With DFT-HSE06, we obtain for Ca2GaLi3 (Cm, monoclinic) a computed E_gap of 0.00 eV.
With DFT-r2SCAN, we obtain for Cu2AlBSe4 (I-4) a computed E_gap of 1.83 eV.
Calculations on BeCd2O3 (Imm2, orthorhombic) (under biaxial strain of -2.4% in the (001) plane, other dimensions fixed) with MACE-MPA-0+D3(BJ) (machine-learned potential) yield a strain energy per atom of 12.10 meV/atom and a mean biaxial stress (tension positive) of -6.829 GPa.
Calculations on La2O5Te2Zr2 (I4/mmm, tetragonal) (at 6 GPa) with DFT-PBEsol yield a lowest q = 0 optical phonon frequency ν_opt (minus sign if imaginary) of 49.69 cm⁻¹.
Calculations on INZr (P4/nmm, tetragonal) with rVV10 yield an average volume per atom of 22.6 Å^3/atom.
With DFT-r2SCAN, we obtain for N2Sr2Zn (C2/m, monoclinic) a crystal density of 4.672 g/cm³, a ⟨d_NN⟩ of 2.153 Å, an a-axis lattice constant of 11.71 Å, a b-axis lattice constant of 5.273 Å, a lattice parameter c of 7.645 Å and a β angle of the conventional unit cell of 126.0 °.
With DFT-PBEsol, we obtain for CHf2 (R-3m, rhombohedral) a ρ_ab (phonon-limited, 300 K) of 20.76 μΩ·cm, a c-axis electron-phonon resistivity at room temperature of 32.30 μΩ·cm, a λ of 0.350 and an electron mean free path at room temperature of 6.455 nm.
Calculations on MgAu2Al (P4/mmm) with DFT-HSE06 yield a computed E_gap of 0.00 eV.